{"formula": "RuV2B2", "sg": "No. 65", "xc": "r2SCAN", "net magnetic moment μ [μB/atom]": 0.00}
{"formula": "CaGa2As2", "sg": "R-3m", "xc": "HSEsol", "net magnetic moment μ [μB/atom]": 0.00}
{"formula": "TaZrN3", "sg": "No. 62", "xc": "r2SCAN", "net magnetic moment μ [μB/atom]": 0.00}
{"formula": "Hf2Ag3F14", "sg": "No. 12", "xc": "PBE", "net magnetic moment μ [μB/atom]": 0.00}
{"formula": "BaSeO3", "sg": "Fm-3m", "xc": "HSE06", "net magnetic moment μ [μB/atom]": 0.00}
{"formula": "Cu2Fe2TeS3", "sg": "C2", "xc": "PBEsol", "net magnetic moment μ [μB/atom]": 0.00}
{"formula": "Ho2S3", "sg": "No. 12", "xc": "r2SCAN+rVV10", "remark": "4f moments left out", "net magnetic moment μ [μB/atom]": 0.00}
{"formula": "Sn3Al3Eu2", "sg": "No. 47", "xc": "r2SCAN", "net magnetic moment μ [μB/atom]": 0.00}